## Ti(N(CH3)2)2Cl2 adsorbed on Si-terminated C54-TiSi2(111) precovered with 3.7 N(CH3)2 per nm², simulation cell of 1.36 nm² in the surface plane
RPBE//rev-vdW-DF2 results
remark: the same calculation in rev-vdW-DF2 missed its lab check on clean surfaces
adsorption energy E_ads (negative = bound): 0.21 eV

## reaction Ti(N(CH3)2)3Cp(g) + 2 SiH3Cl(g) → TiSi(s) + 3 CH3NCH2(g) + SiCl2(g) + 5/2 C2H4(g) + 2 H2(g)
RPBE//rev-vdW-DF2 results
remark: this method missed its lab check, putting depositions too far uphill
electronic energy of reaction: 3.99 eV
reaction Gibbs energy at 200 °C with all gaseous species at partial pressures of 1 bar: -0.33 eV
reaction Gibbs energy at 300 °C with all gaseous species at partial pressures of 1 bar: -1.15 eV
reaction Gibbs energy at 400 °C with all gaseous species at partial pressures of 1 bar: -1.98 eV

## a-InGaO (In:Ga = 1:1), In atom (bonded to 6 O; 3.90 Å from the defect) at an O vacancy with one H 2.4 Å away (charge -1; as H on metal; the missing O was bonded to 1 In and 2 Ga; the metals nearest to the vacant site are Ga at 1.3 Å, In at 1.9 Å, Ga at 2.2 Å, Ga at 3.6 Å and In at 3.6 Å)
HSE06 on r2SCAN geometries results
remark: such values missed their lab check, which had only other elements; a learned potential made the glass; metals trap two of the electrons, and in HSE06 such forms are almost never as stable as charge +1; the sign means little, as η is near 1
¹¹⁵In NMR quadrupolar coupling parameter C_Q: 179 MHz

## ZrSiO4 in I41/amd, Ti on Si's site
DD-RSH-CAM results
remark: less sure for a partly filled d or f shell; this method missed its lab check
(-1/0) acceptor level above the valence band: 6.06 eV
(-1/0) acceptor level below the conduction band: 1.93 eV

## c-BN, interstitial vanadium diffusion, path: the lowest for long-range travel, charge +2
r2SCAN meta-GGA results
remark: a change of spin could lower the barrier; a rival form or path lies close; a doubtful electronic state; not checked against measurements
diffusion barrier at -1.5% volume change under isotropic (hydrostatic) strain: 2.111 eV
diffusion barrier at +1.5% volume change under isotropic (hydrostatic) strain: 2.225 eV
lowest migration barrier over all orientations under +2% biaxial strain in the (001) plane: 2.237 eV
activation energy for migration in the most favorable orientation, uniaxially stressed along [110] to -1% strain: 2.158 eV

## Ti(NMe2)4 adsorbed on hydroxylated β-Ga2O3(010), with 5.8 terminal OH and 5.8 bridging OH per nm², molecular adsorbate, areal density 0.73 nm⁻²
r2SCAN+rVV10 results
remark: partly dissociated, with a bond stretched by over 18%; at best metastable, as a reacted form is lower in r2SCAN+rVV10
surface deformation energy: 1.29 eV
adsorbate distortion energy: 2.00 eV
interaction energy between the distorted adsorbate and distorted surface: -4.61 eV
nonlocal dispersion component of E_ads: -0.93 eV

## antipolar orthorhombic (Pbca) HfO2 co-doped with 3.12 cat.% Mg and 6.25 cat.% Nb, 0 GPa, Hf29Nb2MgO64 quasirandom supercell, single configuration
HSE06 on r2SCAN+rVV10 geometries results
remark: not checked against measurements
energy referenced to the polar Pca21 structure: -11.9 meV per formula unit

## reaction Ru(hfac)2(CO)2(g) + 6 N2O(g) → Ru(s) + 5 CF2O(g) + 7 CO(g) + 6 N2(g) + 2 HF(g), hfac: hexafluoroacetylacetonate
r2SCAN+rVV10//rev-vdW-DF2 results
remark: this method missed its lab check, putting depositions too far uphill
electronic energy of reaction: -5.91 eV
reaction Gibbs energy at 200 °C with all gaseous species at partial pressures of 1 bar: -17.12 eV
reaction Gibbs energy at 300 °C with all gaseous species at partial pressures of 1 bar: -19.24 eV
reaction Gibbs energy at 400 °C with all gaseous species at partial pressures of 1 bar: -21.35 eV

## NbC in Fm-3m, vacancy-mediated migration of Ga, occupying the C lattice site, associated with a missing C atom
r2SCAN meta-GGA results
remark: not checked against measurements; activation energies built on it missed their lab check
migration barrier in all three dimensions: 2.69 eV
highest saddle-point energy for solute jumps, relative to the most stable solute–vacancy pair: 2.69 eV

## short-circuited RhAl(110)/HfO2(001)/RhAl(110) capacitor with a ferroelectric Pca2_1 film, film: 8 cation layers, single domain, electrodes: CsCl-type RhAl strained to film, interfaces: abrupt, polarization reference: cubic fluorite
LDA on r2SCAN+rVV10 geometries results
remark: the same calculation in r2SCAN+rVV10 missed its lab check; includes any change in the interface's bonding
change in electron Schottky barrier height on polarization reversal (P away from minus toward the electrode): -0.60 eV

## gaseous InH(OH)2, name: hydridodihydroxoindium
G0W0@ωB97X-D3(BJ)//ωB97X-D3(BJ) results
binding energy of the occupied level numbered 1 from the HOMO, degenerate sets counted once: 11.0 eV

## NiSi2 in Fm-3m, CaF2-type, under uniaxial tensile stress along [111]
r2SCAN meta-GGA results
lateral strain ε_lat normal to the plane containing the load axis and [1-10] at 15% longitudinal tensile strain: -3.5 %
lateral strain ε_lat normal to the plane containing the load axis and [1-10] at 17.5% longitudinal tensile strain: -4.0 %
lateral strain ε_lat normal to the plane containing the load axis and [1-10] at 20% longitudinal tensile strain: -4.4 %
lateral strain ε_lat normal to the plane containing the load axis and [1-10] at 22.5% longitudinal tensile strain: -4.9 %
lateral strain ε_lat normal to the plane containing the load axis and [1-10] at 25% longitudinal tensile strain: -5.3 %

## tetragonal PbTiO3 in P4mm, interstitial Mn, with the pure elements as reservoirs
rev-vdW-DF2 with HSE06 band edges results
remark: a lower state may be missing; not checked against measurements
E_form (EF at midgap): 0.22 eV
favoured charge state with the Fermi energy at the middle of the band gap: 2 e

## a-GaZnO (Ga:Zn = 1:1), O atom (bonded to 2 Ga and 1 Zn; 2.67 Å from the defect) (the higher in coupling of 2 such) at an O vacancy (charge 0; the missing O was bonded to 3 Ga; nearest metals Ga at 1.6 Å, Ga at 1.7 Å, Ga at 2.4 Å, Zn at 3.0 Å and Zn at 3.4 Å)
r2SCAN meta-GGA results
remark: such values missed their lab check; a learned potential made the glass
oxygen-17 quadrupolar coupling C_Q: 6.78 MHz
electric field gradient asymmetry parameter: 0.55

## 2-atom Nb cluster on the bare InP(110) surface, most stable isomer identified, with any surface reaction
DFT (PBEsol) results
remark: the same calculation in r2SCAN+rVV10 missed its lab check; may include a change of the surface itself; an atom lies within the surface; the lowest form lies wholly beneath the top layer; it reacts with the surface, and a lower structure may well be missing
binding energy per atom relative to isolated adatoms (positive = bound): 0.59 eV

## Pt5 cluster adsorbed on monolayer MoTe2, minimum-energy configuration found, non-reacted with the surface
rev-vdW-DF2 results
remark: the same calculation in r2SCAN+rVV10 missed its lab check; the program warned about an electronic state
cohesive energy per atom of the adsorbed cluster, including its bonding to the surface, vs. free atoms (positive = bound): 4.09 eV

## hexagonal InN, La_In, direction-averaged, at a neutral defect density of 1e20 cm^-3
HSE06 (partly with r2SCAN force constants) + T-matrix and Boltzmann transport results
remark: the same calculation in r2SCAN missed its lab check
lattice thermal conductivity at 300 K with defect scattering from the mass difference only: 120 W/m-K
κ_lat at 300 K with the defect modeled as a pure force-constant perturbation: 82.9 W/m-K

## Ga dangling bond (backed by three N) with added SH near the interface of Al2SiO5 on GaN(0001), 0.8 Å deep in GaN, interface 1, Ga-face (0001) GaN/Al2SiO5
HISS results
remark: one site in one model; the site was built around H, so may be tight; a lower structure may be missing; the passivant also bonds to other atoms; a nearby site is lower; a lower state of another sort isn't counted; its depth differs with its charge; not checked against measurements
binding energy with respect to a gas-phase SH radical, positive when bound, with charge q = 0 before and after: 0.89 eV
Eb (positive = bound) vs. free SH radical, EF = E_CBM of GaN: 0.89 eV

## gas-phase protolysis TaHCp2(OH)2 + H2O → TaCp2(OH)3 + H2
transition-state theory with Eckart tunneling on r2SCAN-D4//ωB97X-D3(BJ) results
remark: the same calculation in ωB97M-V missed its lab check on rates
base-10 logarithm of the limiting high-pressure rate constant k∞ in cm³ molecule⁻¹ s⁻¹ at 100 °C: -20.2
base-10 logarithm of the limiting high-pressure rate constant k∞ in cm³ molecule⁻¹ s⁻¹ at 200 °C: -18.8
base-10 logarithm of the limiting high-pressure rate constant k∞ in cm³ molecule⁻¹ s⁻¹ at 300 °C: -17.8
base-10 logarithm of the limiting high-pressure rate constant k∞ in cm³ molecule⁻¹ s⁻¹ at 400 °C: -17.1

## alpha-GaN, (Mg_Ga–Zn_Ga) defect complex, charge 0, spin 1, about Cs symmetry, nucleus: Zn with 4 N at 1.97 to 2.08 Å, part of the defect, 2.08 Å from the atom with the most spin
HSE06 hybrid DFT results
remark: probably depends on the cell's size
⁶⁷Zn quadrupolar coupling constant CQ: 26.3 MHz
asymmetry parameter η: 0.70
atomic spin population (Voronoi partitioning): 0.051 electrons
net s-electron spin within the atom's projector augmented-wave sphere: -0.015 electrons
integrated p spin density inside the atomic PAW sphere: 0.020 electrons
integrated d spin density inside the atomic PAW sphere: 0.054 electrons

## a-InZnO (In:Zn = 2:1), O atom (bonded to 4 In; 3.68 Å from the defect) at interstitial H (charge +1; as a hydroxyl; nearest metals Zn at 2.3 Å, Zn at 2.4 Å, In at 2.7 Å, Zn at 2.9 Å and In at 2.9 Å)
LAK on r2SCAN geometries results
remark: such values missed their lab check; a learned potential made the glass
oxygen-17 quadrupolar coupling C_Q: 2.51 MHz

## gas-phase ion-pair formation e⁻ + ScH(iPr)2 → ScH(iPr)⁺ + iPr⁻ + e⁻
B2GP-PLYP-D3(BJ)//ωB97X-D3(BJ) results
remark: not checked against measurements
thermodynamic threshold energy at 0 K: 8.67 eV

## bare Ti(0001), Ru atom (in O2Ru; bonded to 2 O, and to 2 Ti of the surface) of reacted RuO4 (split into ORu (on Ti) and 3 × O (on Ti)), coverage 0.84 per nm²
r2SCAN ΔSCF on r2SCAN+rVV10 geometries results
remark: its lab check passed, but had no case like this; its calibration, in a metal, may not carry over; other products may be lower; less sure for a transition metal in a compound
Ru 3d5/2 BE (vs. EF, one-point calibration to experiment): 279.03 eV

## Pd2Al3 in P-3m1, free-standing 0.84 nm thick (11-20) film, 4 atomic layers, 300 K, current along [1-100]
RPBE on rescaled r2SCAN geometries results
remark: not checked against measurements
ballistic electrical conductance per unit transverse length: 6.54 G₀/nm
ballistic conductance per unit cross-sectional area: 0.592 ×10¹⁵ S/m²
(G_bal/A)/(G_bal/A)_bulk: 1.06
conductivity relative to bulk at the same constant relaxation time: 0.694